Simulation summary

## As at the Al site near the cation-terminated In<sub>0.5</sub>Ga<sub>0.5</sub>As(001) interface with Al<sub>2</sub>O<sub>3</sub> on top, 3.2 Å into the amorphous Al2O3 from interface 1, the upper cation-terminated (001) face of In0.5Ga0.5As against Al2O3, at a site bonded to 4 O
HSE06 results
remark: one site in one model; one charge is only metastable; not converged with the cell's size; this method missed its lab check; includes rebonding
vertical charge transition level above the In<sub>0.5</sub>Ga<sub>0.5</sub>As VBM (charge +1 → 0): 0.91 eV
lattice relaxation energy following the vertical +1 → 0 transition: 2.08 eV
ΔQ (+1/0): 15.0 amu^½ Å